DFT results

r²SCAN gives Hf3NiIr2ZnAl2 in Amm2, orthorhombic a magnitude of the Zn quadrupole coupling constant of 7.00 MHz, a highest Zn NQR frequency of 2.10 MHz, a V_zz(Al) of 0.88 ×10²¹ V/m², a quadrupole asymmetry parameter for aluminum of 0.47, a magnitude of the Al quadrupole coupling constant of 3.11 MHz and a highest Al NQR frequency of 0.898 MHz.
r2SCAN+U shifted to the HSE06 gap gives LaCoAsO6 in C2 a refractive index n (λ → ∞) of 2.19, an ε_∞ of 4.81, a refractive index at a wavelength of 589 nm of 2.31, a Δn(λ → ∞) of 0.149, an optical anisotropy Δn (589 nm) of 0.202 and an Abbe number of 12.
r²SCAN gives CaAu4Ge2 in C2/m, monoclinic a V_zz(Ca) of 1.34 ×10²¹ V/m², a quadrupole asymmetry parameter for calcium of 0.39, a magnitude of the Ca quadrupole coupling constant of 1.32 MHz, a highest Ca NQR frequency of 0.279 MHz, a V_zz(Ge) of 5.49 ×10²¹ V/m² and a quadrupole asymmetry parameter for germanium of 0.63.
r2SCAN+U+rVV10 predicts that Mn3In2Br8 in C2/m, monoclinic has a volume of 31.3 Å3/atom.
r2SCAN+rVV10 predicts that Y4BiPSe2 in P2/m, monoclinic has a DOS(E_F) of 0.38 per eV per atom.
r²SCAN predicts that YScAu2Ga2 in P-3m1 (remark: metallic, and in good metals electrons carry most of the heat) has a B/G of 1.85, a longitudinal sound velocity v_L of 4.38 km s⁻¹, a transverse sound velocity of 2.45 km s⁻¹, an average elastic wave velocity v_m of 2.73 km s⁻¹, a Debye temperature θ_D of 302 K and a minimum lattice thermal conductivity of 0.71 W m⁻¹ K⁻¹.
r2SCAN+U+rVV10 predicts that AgCrBr4 in P2/m has a volume of 26.3 Å3/atom.
r²SCAN predicts that Y6NiRu in Pmc2_1, orthorhombic has a closest Y–Ru contact distance of 2.68 Å and a closest Y–Ni contact distance of 2.76 Å.